First-principles data

1. Ti5Nb2NiSi8 (space group Pm), +1% biaxial strain in the (001) plane: DFT-PBEsol density of states within about 0.4 eV of the Fermi energy 0.488 states/eV per atom, energy relative to the unstrained structure 2.120 meV per atom, average in-plane stress (σxx + σyy)/2 (tensile > 0) 2.288 GPa
2. Nb4V2C3N3 (space group P3m1), +2% biaxial strain in the (11-20) plane: DFT-PBEsol density of states within about 0.4 eV of the Fermi energy 0.526 states/eV per atom, energy relative to the unstrained structure 13.26 meV per atom, average in-plane stress (σxx + σyy)/2 (tensile > 0) 9.932 GPa
3. Y5Bi3 (space group P63/mcm), on the lattice of Y5Sb3: DFT-PBEsol density of states within about 0.4 eV of the Fermi energy 0.726 states/eV per atom
4. Fe3Co4Ni2Si3 (space group P-3m1, No. 164): r2SCAN+rVV10 density of states within about 0.4 eV of the Fermi energy 0.505 states/eV per atom, spin polarization near the Fermi level -36.90 %, highest spin magnetic moment among all atomic sites 3.069 μ_B
5. Co5Pd (space group P-3m1), -0.8% uniaxial strain along [1-100]: DFT-PBEsol density of states within about 0.4 eV of the Fermi energy 0.964 states/eV per atom, spin polarization near the Fermi level -50.81 %, highest spin magnetic moment among all atomic sites 1.801 μ_B, energy relative to the unstrained structure 0.668 meV per atom, axial stress under uniaxial loading (tensile positive) -2.394 GPa
6. Ti5TaAl2C4 (space group P3m1, No. 156), +2.4% biaxial strain in the (0001) plane: DFT-PBEsol density of states within about 0.4 eV of the Fermi energy 0.315 states/eV per atom, energy relative to the unstrained structure 17.23 meV per atom, average in-plane stress (σxx + σyy)/2 (tensile > 0) 9.076 GPa
7. MnTi2O4 (space group Fd-3m, No. 227), +1.5% uniaxial strain along [110], other dimensions held: DFT-PBEsol density of states within about 0.4 eV of the Fermi energy 0.545 states/eV per atom, spin polarization near the Fermi level -33.38 %, highest spin magnetic moment among all atomic sites 3.627 μ_B, energy relative to the unstrained structure 1.896 meV per atom, axial stress under uniaxial loading (tensile positive) 3.801 GPa
8. Al5InN4As2 (space group Cm), -1.2% uniaxial strain along [001]: DFT-PBEsol density of states within about 0.4 eV of the Fermi energy 0.047 states/eV per atom, energy relative to the unstrained structure 0.727 meV per atom, axial stress under uniaxial loading (tensile positive) -1.337 GPa
9. LiZnC12 (space group P6/mmm, No. 191): DFT-PBE (remark: doubtful: it relaxed to a cell whose proportions differ from the given one's by over 8%) density of states within about 0.4 eV of the Fermi energy 0.135 states/eV per atom
10. BaRuO3 (space group Cmmm), on the lattice of SrRuO3: DFT-PBE density of states within about 0.4 eV of the Fermi energy 0.616 states/eV per atom, spin polarization near the Fermi level -0.95 %, highest spin magnetic moment among all atomic sites 0.827 μ_B
11. In5GaSb6 (space group C2/m, No. 12), +3.6% shear strain between [010] and [001]: DFT-PBE density of states within about 0.4 eV of the Fermi energy 0.549 states/eV per atom, energy relative to the unstrained structure 1.106 meV per atom, tangential stress 0.293 GPa
12. CaCdPt5Zn5 (space group P3m1, No. 156): DFT-PBE density of states within about 0.4 eV of the Fermi energy 0.416 states/eV per atom
13. Pd3Ni4Ge4Si (space group I4mm): DFT (r2SCAN) density of states within about 0.4 eV of the Fermi energy 0.389 states/eV per atom
14. RhCo3Ni4Al8 (space group P4/mmm), -1.2% uniaxial strain along [001]: DFT-PBEsol density of states within about 0.4 eV of the Fermi energy 0.507 states/eV per atom
15. B13Ge2 (space group R-3m, No. 166): AM05 density of states within about 0.4 eV of the Fermi energy 0.135 states/eV per atom
16. CrSe2 (space group Pa-3): DFT (LDA) density of states within about 0.4 eV of the Fermi energy 0.419 states/eV per atom, spin polarization near the Fermi level -31.41 %, highest spin magnetic moment among all atomic sites 2.256 μ_B